Simulation summary

| Compound | Space group | Functional | Remark | Result |
|---|---|---|---|---|
| Y2TiO2N2 | R3m | DFT (r2SCAN) | - | density ρ 5.14 g/cm3; energy above the lowest-energy combination of other phases 115 meV/atom; cohesive energy 6.71 eV atom⁻¹ |
| BiAgTlF6 | Cmmm | DFT (r2SCAN) | - | density ρ 7.53 g/cm3; energy above the lowest-energy combination of other phases 42 meV/atom; cohesive energy 3.45 eV atom⁻¹ |
| VScYN3 | P3m1 | DFT (r2SCAN) | - | density ρ 5.48 g/cm3; energy above the lowest-energy combination of other phases 136 meV/atom; cohesive energy 6.23 eV atom⁻¹; electronic DOS g(EF) 0.07 per eV per atom |
| PdFeF4 | C2/m | r2SCAN+U | - | highest magnetic moment on any atom 4.04 Bohr magnetons; magnetic polarization J 0.00 T; E(lowest non-FM order) − E(FM) -69.2 meV per magnetic atom |
| TiLa3O6 | P-1 | r2SCAN+U | the magnetic order is undecided | magnetic moment 0.10 μ_B/atom |
| AlGeSe | P6_3mc | r2SCAN+rVV10 | - | formation enthalpy -0.58 eV atom⁻¹ |
| MgB3C2N | C2/c | hybrid DFT (HSE06) | - | calculated energy band gap 1.56 eV |
| Y2GeTe4 | P4/mmm | r2SCAN+rVV10 | - | atomic volume 32.6 Å3/atom |
| RuVAs | P-62m | DFT (PBEsol) | - | density ρ 8.88 g/cm3; energy above the lowest-energy combination of other phases 101 meV/atom; electronic DOS g(EF) 1.00 per eV per atom |
| NiSiB2O6 | C2/c | r2SCAN+U | - | density ρ 4.30 g/cm3; energy above the lowest-energy combination of other phases 157 meV/atom |
| BiBaCs | Pnma | DFT (r2SCAN) | - | r2SCAN high-frequency relative permittivity 6.89 |
| AuMnF3 | P4mm | r2SCAN+U | - | atomic volume 15.2 Å3/atom |
| Mn3BeCaO8 (0001) | R-3m | DFT (r2SCAN) | may be polar | surface energy per unit area 0.85 J m⁻² |
| zincblende GdO | - | the learned potential PET-OMATPES, at its own relaxed structure and not DFT's | - | MLIP-relaxed volume 19.23 Å3/atom; formation energy from a machine learning potential at its own optimized geometries -2.912 eV atom⁻¹; ML-potential decomposition energy (negative if stable, all structures relaxed with the same potential) 201 meV/atom |
| MoGaO4 | I4_1md | r2SCAN+U | - | bulk elastic modulus 221 GPa |
| Ru2Ti | Cmcm | DFT (r2SCAN) | - | atomic volume 14.2 Å3/atom |